DFT results

RhPt₂Zn (I4/mmm)
functional: HSEsol
net spin moment: 0.37 Bohr magnetons per atom

VNb₂TaO₈(0 1 0) slab (Imm2), 3.4 Å film
functional: DFT-PBEsol
remark: not the ground state
net spin moment: 0.16 Bohr magnetons per atom

Co₃PtNi₃(0001) slab (P6₃/m), 10.2 Å film
functional: DFT-r2SCAN
net spin moment: 1.22 Bohr magnetons per atom

CrIr₅, (101̄0) surface slab, about 12 Å thick ({11-20} on the underlying hexagonal axes), with Ni for the outermost Ir
functional: DFT-r2SCAN
remark: doubtful: the cells may be in different spin or electronic states, so their differences needn't come from the stated change
net spin moment: 0.46 Bohr magnetons per atom

Cs₄RuO₄(0 1 0) slab (C2/m), 6.6 Å film
functional: DFT (LDA)
net spin moment: 0.22 Bohr magnetons per atom

UOSe (P4/nmm), (100) surface, 3.8 Å film
functional: PBEsol+SOC
net spin moment: 0.55 Bohr magnetons per atom

TbNi₂B₂C (I4/mmm)
functional: PBEsol+SOC
net spin moment: 0.96 Bohr magnetons per atom

CoCu4Al5 (C2/m), (010) surface, 4.0 Å film
functional: DFT-HSE06
net spin moment: 0.14 Bohr magnetons per atom

C15 LaCo₂
functional: DFT (LDA)
net spin moment: 0.37 Bohr magnetons per atom

YCo₂In(0 0 1) slab (Pmma), 7.1 Å film
functional: DFT-HSE06
net spin moment: 0.83 Bohr magnetons per atom

FePd₃(1 0 0) slab (I4/mmm), 5.8 Å film
functional: DFT-PBEsol
net spin moment: 1.08 Bohr magnetons per atom

FeCoSb₄(1 1 0) slab (P2/m), 8.4 Å film
functional: DFT (LDA)
remark: doubtful
net spin moment: 0.07 Bohr magnetons per atom

Hf2CrB6 (P6/mmm), (10-10) surface, 13.8 Å film
functional: DFT-r2SCAN
net spin moment: 0.18 Bohr magnetons per atom

Hf₂WTiO₈(0 1 0) slab (Immm), 10.0 Å film
functional: DFT-r2SCAN
remark: doubtful
net spin moment: 0.17 Bohr magnetons per atom

Ti₃Co₂(1 1 0) slab (P4/mmm), 6.2 Å film
functional: DFT-r2SCAN
remark: doubtful: two programs disagree under PBEsol
net spin moment: 0.13 Bohr magnetons per atom

Hf₂MnRh(1 1 0) slab (P4/mmm), 8.9 Å film
functional: DFT-r2SCAN
net spin moment: 0.37 Bohr magnetons per atom

Fe8Al2Si (C2/m), (001) surface, 10.6 Å film
functional: N12
net spin moment: 1.30 Bohr magnetons per atom

FePd₃Cu(1 0 0) slab (Cmcm), 3.9 Å film
functional: DFT (LDA)
net spin moment: 0.86 Bohr magnetons per atom

AgFeRh₄Ga₂ (P4/mmm)
functional: DFT-r2SCAN
net spin moment: 0.61 Bohr magnetons per atom

Hf₂Zr₂VSe₁₀ (C2/m)
functional: DFT-r2SCAN
net spin moment: 0.08 Bohr magnetons per atom

CsRb₂CrF₆ (Fm3̄m)
functional: DFT-HSE06
net spin moment: 0.30 Bohr magnetons per atom

FeSO₄ (iron(II) sulphate) (Pmn2₁), (1 0 0) surface plane, 11.9 Å film
functional: DFT-PBEsol
remark: not the ground state
net spin moment: 0.67 Bohr magnetons per atom

TaCo2Ga (Fm-3m)
functional: DFT (LDA)
net spin moment: 0.34 Bohr magnetons per atom

PdCoO₂ delafossite(112̄0) slab, 7.0 Å film
functional: DFT-PBEsol
net spin moment: 0.18 Bohr magnetons per atom